A Zn atom (bonded to 3 O; to 4 O without the defect; 2.65 Å from the defect) at an O vacancy (charge 0; the missing O was bonded to 1 In, 1 Ga and 1 Zn; nearest metals In at 1.6 Å, Ga at 1.6 Å, Zn at 2.7 Å, Zn at 3.1 Å and Ga at 3.4 Å) in amorphous InGaZnO4 was studied in LAK on r2SCAN geometries (remark: such values missed their lab check; a learned potential made the glass), where its quadrupole coupling C_Q of ⁶⁷Zn equals 42.6 MHz. A Zn atom (bonded to 4 O; 3.13 Å from the defect) at an O vacancy holding one H (charge +1; as H on metal; the missing O was bonded to 2 Ga and 2 Zn; nearest metals Ga at 1.9 Å, Zn at 2.1 Å, Zn at 2.5 Å, Ga at 3.0 Å and Zn at 3.1 Å) in amorphous In-Ga-Zn oxide (In:Ga:Zn = 1:3:6) was studied in r2SCAN (remark: such values missed their lab check; a learned potential made the glass), where its quadrupole coupling C_Q of ⁶⁷Zn equals -25.4 MHz and its field-gradient asymmetry η equals 0.61. A Zn atom (bonded to 4 O; 3.64 Å from the defect) at an O vacancy holding one H (charge -1; as H on metal; the missing O was bonded to 1 In and 3 Zn; nearest metals Zn at 2.0 Å, Zn at 2.1 Å, Zn at 2.4 Å, In at 2.5 Å and Zn at 3.1 Å) in indium zinc oxide (amorphous, 1 In per 3 Zn) was studied in r2SCAN (remark: such values missed their lab check; a learned potential made the glass; it may ionize in a larger cell; metals trap two of the electrons, and in HSE06 such forms are almost never as stable as charge +1; includes a lasting rearrangement of the glass), where its quadrupole coupling C_Q of ⁶⁷Zn equals -20.6 MHz and its field-gradient asymmetry η equals 0.85. Within LAK on r2SCAN geometries, a Zn atom (neighbours O at 1.89, 1.91 and 1.98 Å; H at 1.67 Å; nearest metal Zn at 3.06 Å; 1.67 Å from the defect) at interstitial H (charge -1; as H on metal; nearest metals Zn at 1.7 Å, In at 1.9 Å, Zn at 2.7 Å, Ga at 2.9 Å and Zn at 3.4 Å) in a-InGaZnO (In:Ga:Zn = 1:1:2) (remark: such values missed their lab check; a learned potential made the glass; usually not the lowest form at this charge; includes a lasting rearrangement of the glass) is found to have a quadrupole coupling C_Q of ⁶⁷Zn of 34.5 MHz and a field-gradient asymmetry η of 0.73. A Zn atom (bonded to 4 O; 3.89 Å from the defect) at an O vacancy holding one H (charge +1; as H on metal; the missing O was bonded to 2 In and 2 Zn; nearest metals Zn at 1.8 Å, In at 2.1 Å, In at 2.5 Å, Zn at 2.6 Å and In at 3.1 Å) in a-InGaZnO (In:Ga:Zn = 3:1:2) was studied in LAK on r2SCAN geometries (remark: such values missed their lab check; a learned potential made the glass), where its quadrupole coupling C_Q of ⁶⁷Zn equals -15.1 MHz. Within r2SCAN, a Zn atom (bonded to 4 O at 1.93 to 2.06 Å) in indium zinc oxide (amorphous, 1 In per 1 Zn) (defect-free, quenched sample 3) (remark: such values missed their lab check; a learned potential made the glass) is found to have a quadrupole coupling C_Q of ⁶⁷Zn of -15.0 MHz and a field-gradient asymmetry η of 0.48. A Zn atom (bonded to 4 O; 3.86 Å from the defect) at an O vacancy holding one H (charge -1; as H on metal; the missing O was bonded to 1 In and 3 Zn; nearest metals Ga at 1.5 Å, In at 1.8 Å, Zn at 2.5 Å, Zn at 2.6 Å and Zn at 3.3 Å) in a-InGaZnO (In:Ga:Zn = 1:1:4) was studied in LAK on r2SCAN geometries (remark: such values missed their lab check; a learned potential made the glass; metals trap two of the electrons, and in HSE06 such forms are almost never as stable as charge +1; the sign means little, as η is near 1), where its quadrupole coupling C_Q of ⁶⁷Zn equals 21.9 MHz. Within LAK on r2SCAN geometries, a Zn atom (bonded to 5 O; 3.77 Å from the defect) at an O vacancy (charge +2; the missing O was bonded to 1 In and 3 Zn; nearest metals Zn at 1.8 Å, Zn at 2.4 Å, Zn at 2.5 Å, Zn at 2.9 Å and In at 3.2 Å) in a-InGaZnO (In:Ga:Zn = 5:1:6) (remark: such values missed their lab check; a learned potential made the glass; the sign means little, as η is near 1) is found to have a quadrupole coupling C_Q of ⁶⁷Zn of 8.8 MHz. A Zn atom (bonded to 4 O; 2.50 Å from the defect) at interstitial H (charge +1; as a hydroxyl; nearest metals Zn at 2.5 Å, Zn at 2.5 Å, Zn at 2.6 Å, Zn at 2.7 Å and Zn at 2.8 Å) in amorphous In-Zn oxide (In:Zn = 1:5) was studied in HSE06 on r2SCAN geometries (remark: such values missed their lab check; a learned potential made the glass; includes a lasting rearrangement of the glass), where its quadrupole coupling C_Q of ⁶⁷Zn equals 14.3 MHz. A Zn atom (with a share of the trapped electrons; neighbours O at 1.95, 1.98 and 2.08 Å; nearest metal Ga at 2.40 Å; 4.55 Å from the defect) at interstitial H (charge -1; as a hydroxyl; nearest metals Zn at 2.2 Å, Ga at 2.3 Å, Zn at 2.5 Å, Zn at 2.6 Å and Zn at 2.7 Å) in gallium zinc oxide (amorphous, 1 Ga per 5 Zn) was studied in LAK on r2SCAN geometries (remark: such values missed their lab check; a learned potential made the glass; metals trap two of the electrons, and in HSE06 such forms are almost never as stable as charge +1; includes a lasting rearrangement of the glass; the sign means little, as η is near 1), where its quadrupole coupling C_Q of ⁶⁷Zn equals 18.5 MHz and its field-gradient asymmetry η equals 0.95. Within LAK on r2SCAN geometries, a Zn atom (bonded to 4 O; 3.98 Å from the defect) at an O vacancy holding one H (charge +1; as H on metal; the missing O was bonded to 1 In, 1 Ga and 1 Zn; nearest metals Ga at 1.6 Å, Zn at 2.0 Å, In at 2.4 Å, Zn at 3.5 Å and Zn at 3.7 Å) in a-InGaZnO (In:Ga:Zn = 2:1:2) (remark: such values missed their lab check; a learned potential made the glass) is found to have a quadrupole coupling C_Q of ⁶⁷Zn of -22.3 MHz.